Calculated properties

We ran ωB97M-V/SMD//B3LYP-D4 on the Si–Si cleavage step in silicon wet etching by aqueous HF2⁻ with NH4⁺ (cluster model SiH2F-SiH3) (3 extra explicit H2O, [preassociated etchant] = 1 M, associative alternative to the lowest-energy path found) (remark: this method missed its lab check) and found that its maximum Gibbs energy rise from the reactants or any minimum to a later transition state at 25 °C is 75.1 kJ/mol.
When gaseous Ge(Me-amd)2 (name: bis(N,N'-dimethylacetamidinato)germanium) is calculated with binary-encounter-Bethe (BEB) theory on Hartree-Fock orbitals with an ωB97M-V threshold (remark: not checked against measurements), the total electron impact ionisation cross-section at 50 eV is 30.2 Å², the total electron impact ionisation cross-section at 70 eV is 32.1 Å², the total electron impact ionisation cross-section at 100 eV is 31.2 Å², the total electron impact ionisation cross-section at 200 eV is 24.8 Å², the total electron impact ionisation cross-section at 500 eV is 14.5 Å² and the total electron impact ionisation cross-section at 1000 eV is 8.80 Å².
When the AbC AbC-stacked PtSSe/PtS2 heterobilayer with PtSSe on top, ordered S-Pt-Se from the bottom (site letters run upward, cations lowercase and anions uppercase, layers constrained to equal in-plane lattice constants) is calculated with HSE06-D3(BJ) on r2SCAN+rVV10 geometries (remark: not checked against measurements), the out-of-plane potential difference (top minus bottom, in vacuum) is 743.0 mV.
We ran r2SCAN ΔSCF on r2SCAN+rVV10 geometries on a surface Al atom (bonded to F and 3 N; 1.7 Å below the adsorbate-free surface's top heavy atom; one of 3 alike) beside intact adsorbed AlMe3 on AlN(0001), with three F for every four top Al atoms (coverage 1.00 per nm²) (remark: its lab check passed, but had no case like this; the slab has an unscreened polarization field; a bond of the surface opens) and found that its core-hole screening contribution to the Al 2p3/2 BE shift relative to the substrate signal is 0.40 eV.
We ran r2SCAN+rVV10 on a cluster of 5 Sn atoms on a single layer of 1T-SnS2 (lowest-energy 3D or upright configuration) and found that its shortest Sn-Sn bond length in the cluster is 2.87 angstrom, its minimum distance to surface S atoms is 2.55 angstrom, its sum of the Bader charges of the cluster atoms is 1.43 e, its net spin magnetisation of the cluster by Hirshfeld partitioning is 0.0 Bohr magnetons and its E_adh (vs. isolated cluster at its as-adsorbed geometry, positive if bound) is 2.57 eV.
We ran HSE06 on a defect pair of F on the N site and Fe on the Ga site in wurtzite GaN (P63mc, hexagonal) (charge +1, spin 2, about Cs symmetry, nucleus: F with 3 Ga at 2.09 to 2.14 Å, part of the defect, 2.68 Å from the atom with the most spin) and found that its Voronoi atomic spin population ρ is -0.003 electrons and its N_s↑ − N_s↓ in the atom's PAW sphere is -0.001 electrons.
We ran PBEsol on r2SCAN geometries on a single interstitial Sb atom in a-TiN (initially placed in the largest voids and relaxed, averaged over sites) (remark: the same calculation in r2SCAN missed its lab check; a learned potential made the glass; other atoms move most in some hops; some hops don't start from their lowest state; the glass settled further at some sites; single hops understate the barrier to diffusion) and found that its migration barrier of the lowest-energy single hop, relative to its starting site is 1.91 eV.
We ran B3LYP-D4/C-PCM on Si–Ge bond oxidation by peracetic acid in water (SiF3–Ge(SiH3)3 cluster model of SiGe) (extra explicit H2O: 3, etchant: 1 mol/L, reaction type: multistep oxidation) (remark: this method missed its lab check; ωB97M-V's barriers for Ge and SiGe are far above those from measured etch rates) and found that its free energy rise between the two structures that determine the ωB97M-V barrier (25 °C) is 52.3 kJ/mol.